Simulation summary

* LiZnAcF6 (space group P312): r²SCAN shifted to the HSE06 gap n_∞ 1.48, optical dielectric constant 2.20, 589 nm refractive index 1.49, zero-frequency electronic birefringence Δn(0) 0.007, Δn at 589 nm 0.007, Abbe number V_d 100